First-principles data

| crystal | symmetry | system | functional | remark | result |
|---|---|---|---|---|---|
| t-PbZr0.5Ti0.5O3(001) (space group P4mm) between TiN(001) electrodes in short circuit | - | 17 cation planes thick, ending in PbO, ordered alloy, rock-salt TiN strained to fit the film, abrupt single-domain model, planes counted from the interface that the polarization points away from | r2SCAN+rVV10 | not checked against measurements; the electrode is strained by up to 5.5% | N(EF) in cation plane 7 2.4e-05 per eV per cation; N(EF) in cation plane 8 6.5e-06 per eV per cation; N(EF) in cation plane 9 1.2e-05 per eV per cation; N(EF) in cation plane 10 4.2e-06 per eV per cation; N(EF) in cation plane 11 0.00010 per eV per cation; N(EF) in cation plane 12 7.5e-05 per eV per cation |
| hydroxylated wurtzite ZnO(0001), with 5.6 bridging OH per nm² | - | surface O atom (bonded to H and Zn, and to Sn of the adsorbate; 0.7 Å above the adsorbate-free surface's top heavy atom) beside the adsorbed product of the step O-H* + Sn(OMe)4 → O-Sn(OMe)3* + MeOH, coverage 0.92 per nm² | r2SCAN ΔSCF on r2SCAN+rVV10 geometries | its lab check passed, but had no case like this; the slab has an unscreened polarization field; the product may have lower forms | ΔBE_final(O 1s) vs. substrate peak 1.06 eV |
| bare Ag(111) | - | ordered monolayer of the thiol C7H8S (R-SH → RS* + ½ H2, R = benzyl), 3.97 molecules per nm², 2 per cell | r2SCAN+rVV10 on rev-vdW-DF2 geometries | not checked against measurements; without the metal adatoms that real thiolates bind | grafting energy per molecule from the vapour onto the ungrafted surface (favourable when negative) -1.24 eV |
| H atom adsorbed on Ru(10-15) at an O precoverage of 3.0 nm⁻² | - | surface cell area 1.35 nm² | optB88-vdW//rev-vdW-DF2 | the same calculation in rev-vdW-DF2 missed its lab check on clean surfaces | formation energy with H2(g) as the reference state -0.53 eV; ΔΔE_ads vs. clean surface (positive = weaker binding) 0.08 eV |
| anatase TiO2 | I41/amd | Cr on Ti's site, charge -1, spin 3/2, about D2d symmetry, nucleus: O with 2 Ti at 1.90 to 1.91 Å and 1 Cr at 1.98 Å, 1.98 Å from the atom with the most spin, mean of 2 alike | r2SCAN on HSE06 geometries | in a test radical the isotropic part was over 25% off the all-electron value | isotropic ¹⁷O HFCC 0.07 MHz; axial component of the ¹⁷O hyperfine tensor, (A∥ − A_iso)/2 1.04 MHz |
| alpha-quartz silica | - | B_Si-Li_i associate, most stable geometry for each charge state | DFT (r2SCAN) | not checked against measurements | defect relaxation volume in charge state +1 at EF = E_VBM 0.0 Å3; relaxation volume in charge state +1 with the Fermi level at the conduction band minimum 14.9 Å3 |
| clean MgO(100) | - | one impact of a neutral 50 eV Ar atom, incident along the normal, aimed at a point 0.1 Å from the middle of the widest gap between the top atoms, on a line that passes 1.40 Å from O at the top and 1.45 Å from Mg at the top, slab at 0 K, depths below the host's highest atom, negative above it | r2SCAN molecular dynamics | the total energy wasn't well conserved; one trajectory, not a mean | kinetic energy (KE) of the substrate atoms at a simulation time of 22.9 fs 7.27 eV; kinetic energy (KE) of the substrate atoms at a simulation time of 30 fs 21.73 eV; kinetic energy (KE) of the substrate atoms at a simulation time of 109.2 fs 15.54 eV; kinetic energy (KE) of the substrate atoms at a simulation time of 213.6 fs 11.25 eV; kinetic energy (KE) of the substrate atoms at a simulation time of 360.5 fs 12.72 eV; kinetic energy (KE) of the substrate atoms at a simulation time of 486.5 fs 10.13 eV |
| O-site N near the a-Al2O3/a-InGaZnO4 interface | - | interface 2, depth 5.2 Å into a-Al2O3, 3 aluminum neighbors | TASK | one site in one model; the same calculation in HSE06 missed its lab check | defect level (0/-1) above EV of a-InGaZnO4 1.71 eV |
| Ge4Se3S | P-1 | In on Ge's site, an ordered alloy, on the 2i site with 1 S + 2 Se neighbours at a mean 2.53 Å | r2SCAN+rVV10 with HSE06 band edges | a further charge may be stable; this method missed its lab check | highest stable defect charge state 0.00 e; lowest stable defect charge state -1 e |
| m-HfO2(-111) bearing 2.3 nm⁻² terminal and 2.3 nm⁻² bridging OH, then with Br substituted for OH at 0.8 nm⁻² | - | recoil ejection of Hf from the surface, kick along the outward normal to the Hf atom, which has 6 Hf-O and 1 Hf-Br bonds to the surface and lies 2.12 Å below the highest atom, 1.31 nm² cell at 0 K, one trajectory after a recoil of 22.12 eV, the departing fragment being the kicked atoms with any ligands that hung on them, less any that have broken away | r2SCAN molecular dynamics | - | inward force on the departing fragment at 11.8 fs 6.32 eV/Å; inward force on the departing fragment at 22.3 fs 7.48 eV/Å; inward force on the departing fragment at 34.3 fs 7.69 eV/Å; inward force on the departing fragment at 49.3 fs 8.12 eV/Å; inward force on the departing fragment at 67.3 fs 7.49 eV/Å; inward force on the departing fragment at 94.3 fs 5.42 eV/Å |
| P-substituted InGaZnO4 (R3m, 11.1% of the Zn sublattice, 1.4×10²¹ cm⁻³) | - | crystal with separate Ga and Zn layers, neutral dopants in a periodic supercell, undoped r2SCAN lattice parameters, Cs site symmetry, without SOC | DFT (r2SCAN) | not checked against measurements; the host is distorted throughout the cell; another form is close in energy, and other methods may prefer it; the valence band edge is ill-defined | calculated P p gap-level centroid, E − E_VBM 1.26 eV; calculated P p gap-state band bottom, measured from the valence-band maximum 1.10 eV; calculated upper bound of the P p-derived gap state, referenced to the valence band edge 1.32 eV; P p gap-state occupancy 100 %; percentage of the P p defect level within the gap projected onto P 30 % |
| cubic yttrium oxide | Ia-3 | F_O-N_O associate, charge -1, spin 1/2, about C1 symmetry, nucleus: O with 4 Y at 2.21 to 2.30 Å, 4.56 Å from the atom with the most spin | PBEsol on HSE06 geometries | this charge is never the stable one; the sign means little, as η is near 1 | CQ(¹⁷O) 1.08 MHz |
| m-zirconia | - | N_O-N_O associate, charge state +2, 3-fold coordinated O site, C1 symmetry | DFT (r2SCAN) | the ground state's spin is unsure | N–N bond length at the defect 1.259 Å; total spin moment m_spin 2 Bohr magnetons |
| amorphous indium-zinc oxide (5:1 In:Zn) | - | O atom (bonded to 4 In; 2.95 Å from the defect) at an O vacancy holding one H (charge +1; as H on metal; the missing O was bonded to 2 In and 1 Zn; nearest metals Zn at 1.9 Å, In at 2.2 Å, In at 2.5 Å, Zn at 3.2 Å and In at 3.2 Å) | LAK on r2SCAN geometries | such values missed their lab check; a learned potential made the glass | ¹⁷O quadrupolar coupling constant C_Q 3.16 MHz |
| oxygen vacancy with incorporated nitrogen near the interface between amorphous Hf0.5Zr0.5O2 and the amorphous SiO2 beneath it | - | 1.2 Å into the a-Hf0.5Zr0.5O2 from interface 1 | DFT (r2SCAN) | one site in one model; a metastable level in HSE06; the defect moves or rebonds away from this site; includes a wider rearrangement of the stack; its depth differs with its charge; the same calculation in HSE06 missed its lab check | defect level (+3/+2) above EV of a-Hf0.5Zr0.5O2 2.22 eV; defect level (+2/+1) above EV of a-Hf0.5Zr0.5O2 1.58 eV |
| tetragonal (P42/nmc) HfO2 with Lu on 6.25% of the cation sites and compensating vacancies on 1.56% of the O sites | - | clamped to the polar phase's (111) plane at -2% biaxial strain, in its own lowest orientation, one quasi-random Hf30Lu2O63 cell | DFT (r2SCAN) | not checked against measurements; the tetragonal cell is distorted, and is tetragonal only on average | shortest pseudocubic lattice parameter 5.081 Å; intermediate-length cell edge in the pseudocubic setting 5.096 Å; long-axis lattice parameter of the pseudocubic cell 5.233 Å |